Calculations on RuRhSn4 (I422) with LDA (remark: doubtful: it includes the strain energy of another functional's geometry) yield a ΔE_mix vs. I4/mcm RuSn2 and I4/mcm RhSn2 of -6.158 meV per atom.